Al4InP3Se3 (space group Pmm2) by RS-DDH => computed minimum direct band gap 2.304 eV